Simulation summary

Formula  Case  Theory  Remark  Result
2H-MoSe2 (P63/mmc) with a substitutional Br_Se density of 6.7×10²⁰ cm⁻³ (2.08% of the Se sublattice)  bulk layered crystal, periodic array of neutral dopants, at the undoped r2SCAN+rVV10 lattice, no spin-orbit coupling  HSE06 on r2SCAN+rVV10 geometries  not checked against measurements; its carriers are neither clearly free nor bound  shift of the valence band maximum on doping, referenced to the host atomic cores -0.029 eV; retained spectral weight at the valence band maximum (VBM) 99 %; fraction of the valence band edge state on bromine 0.2 %; energy shift of the bottom of the conduction band on doping, with the cores of the host atoms lined up -0.071 eV; conduction-band-edge spectral weight after doping 91 %; bromine character of the conduction band edge 1.5 %
β-Ga2O3 (C2/m) with 4.17% As occupancy of the Ga sublattice (N_As = 1.6×10²¹ cm⁻³)  periodic array of neutral dopants, site beside 6 O, at the undoped r2SCAN lattice, site symmetry m, no spin-orbit coupling  r²SCAN  not checked against measurements; another form is close in energy, and other methods may prefer it  shift of the valence band maximum on doping, referenced to the host atomic cores -0.037 eV; retained spectral weight at the valence band maximum (VBM) 94 %; fraction of the valence band edge state on arsenic 0.0 %
InN (P63mc) with Se on 1.39% of the N sites (4.5×10²⁰ cm⁻³)  periodic array of neutral dopants, at the undoped r2SCAN lattice, no spin-orbit coupling  TASK on r2SCAN geometries  not checked against measurements  shift of the valence band maximum on doping, referenced to the host atomic cores -0.019 eV; retained spectral weight at the valence band maximum (VBM) 99 %; fraction of the valence band edge state on selenium 0.4 %; energy shift of the bottom of the conduction band on doping, with the cores of the host atoms lined up -0.018 eV; conduction-band-edge spectral weight after doping 99 %; selenium character of the conduction band edge 0.4 %
InAs (F-43m) at a substitutional Sb doping level of 5.6×10²⁰ cm⁻³ (As-site dopant fraction x = 3.12%)  periodic array of neutral dopants, at the undoped r2SCAN+rVV10 lattice, no spin-orbit coupling  LAK on r2SCAN geometries  not checked against measurements  shift of the valence band maximum on doping, referenced to the host atomic cores 0.038 eV; retained spectral weight at the valence band maximum (VBM) 98 %; fraction of the valence band edge state on antimony 6.1 %; energy shift of the bottom of the conduction band on doping, with the cores of the host atoms lined up 0.041 eV; conduction-band-edge spectral weight after doping 98 %; antimony character of the conduction band edge 1.2 %
CdTe (F-43m) at a substitutional Cu doping level of 4.5×10²⁰ cm⁻³ (Cd-site dopant fraction x = 3.12%)  periodic array of neutral dopants, at the undoped r2SCAN+rVV10 lattice, no spin-orbit coupling  TASK on r2SCAN geometries  not checked against measurements  shift of the valence band maximum on doping, referenced to the host atomic cores 0.147 eV; retained spectral weight at the valence band maximum (VBM) 78 %; fraction of the valence band edge state on copper 16 %; Ev(minority spin) − Ev(majority spin) 0.060 eV; energy shift of the bottom of the conduction band on doping, with the cores of the host atoms lined up 0.021 eV; conduction-band-edge spectral weight after doping 100 %
As-doped InGaZnO4 (R3m, 11.1% of Zn sites substituted, 1.4×10²¹ cm⁻³)  crystal with Ga and Zn in separate layers, periodic array of neutral dopants, at the undoped r2SCAN lattice, site symmetry 1, no spin-orbit coupling  TASK on r2SCAN geometries  not checked against measurements; another form is close in energy, and other methods may prefer it  shift of the valence band maximum on doping, referenced to the host atomic cores 0.016 eV; retained spectral weight at the valence band maximum (VBM) 53 %; fraction of the valence band edge state on arsenic 0.3 %; energy shift of the bottom of the conduction band on doping, with the cores of the host atoms lined up 0.132 eV; conduction-band-edge spectral weight after doping 84 %; arsenic character of the conduction band edge 3.8 %
SiGe (F-43m) at a substitutional Pb doping level of 3.7×10²⁰ cm⁻³ (Si-site dopant fraction x = 1.56%)  ordered alloy, periodic array of neutral dopants, at the undoped r2SCAN lattice, no spin-orbit coupling  TASK on r2SCAN geometries  not checked against measurements  shift of the valence band maximum on doping, referenced to the host atomic cores 0.037 eV; retained spectral weight at the valence band maximum (VBM) 97 %; fraction of the valence band edge state on lead 2.3 %; energy shift of the bottom of the conduction band on doping, with the cores of the host atoms lined up -0.004 eV; conduction-band-edge spectral weight after doping 96 %; lead character of the conduction band edge 1.0 %
Si3Ge:P (host space group P-4m2, [P] = 1.9×10²⁰ cm⁻³, 0.521% of Si sites)  ordered alloy, periodic array of neutral dopants, site beside 4 Si, at the undoped r2SCAN lattice, site symmetry -42m, no spin-orbit coupling  r²SCAN  not checked against measurements; another form is close in energy, and other methods may prefer it  shift of the valence band maximum on doping, referenced to the host atomic cores -0.010 eV; retained spectral weight at the valence band maximum (VBM) 98 %; fraction of the valence band edge state on phosphorus 0.2 %; energy shift of the bottom of the conduction band on doping, with the cores of the host atoms lined up -0.015 eV; conduction-band-edge spectral weight after doping 100 %; phosphorus character of the conduction band edge 0.4 %